Calculated properties

| Crystal | Space group | Case | Theory | Result |
|---|---|---|---|---|
| BaPd5Sb2 | Immm, no. 71 | - | r2SCAN | formation energy -0.6 eV atom⁻¹ |
| Tb18Os35InSi36 | C2, no. 5 | - | r2SCAN | formation energy -0.8 eV atom⁻¹ |
| Y3ZrN4 | Cmmm, no. 65 | - | r2SCAN | shear modulus μ 144 GPa; E 345 GPa |
| CaIn | Pm-3m, no. 221 | (1 1 0) face | r2SCAN | work function φ 3.2 eV |
| Ag8Al7CrO16 | P-3m1, no. 164 | - | r2SCANh | volumetric mass density 6.36 g/cm^3; energy above the lowest-energy combination of other phases 2 meV/atom |
| Sr3SnH2 | Cmcm, no. 63 | - | HSE06 | calculated minimum direct band gap 0.57 eV; volumetric mass density 3.92 g/cm^3; energy above the lowest-energy combination of other phases -1 meV/atom |
| stannite Cu2ZnSiTe4 | - | - | r2SCAN+rVV10 | degree of elongation of the equilibrium particle shape 1; Wulff shape flatness 1.07; fraction of the Wulff shape covered by the predominant {hkl} family 41 %; average surface energy of the equilibrium crystal shape 0.55 J/m²; formation energy ΔEf for a 5 nm crystallite -0.093 eV atom⁻¹; ECS sphericity 0.955 |
| P4S4 | P21/c | (120) surface | r2SCAN+rVV10 | surface energy γ 0.2 J/m² |
| Ni2PtSi | I4/mcm | - | r2SCAN | bulk modulus B0 231 GPa |
| lithium hexafluoroarsenate(V) (LiAsF6) | R-3, no. 148 | - | r2SCAN | clamped-ion permittivity ε∞ computed with the r2SCAN functional 2.04 |
| Sc6AsSe3 | P21/m | - | r2SCAN | bulk modulus B0 76 GPa |
| ScV3O9 | C2/c, no. 15 | (1 0 1) face | r2SCAN | surface energy γ 0.8 J/m² |
| CsNdCdTe3 | Cmcm, no. 63 | (1 3 0) face | r2SCAN+rVV10 | surface energy γ 0.4 J/m² |
| sulvanite Cu3VS4 | P-43m | neutral Cu vacancy | r2SCAN with the RPA's correction | V_Cu formation energy (RPA-corrected) 1.55 eV |
| aluminium monotelluride (AlTe) | P-3m1, no. 164 | - | r2SCAN+rVV10 | atomic volume 31 Å^3/atom |
| Mg8HfPd40Sb7 | I4/mmm, no. 139 | - | r2SCAN | shear modulus μ 49 GPa; E 131 GPa |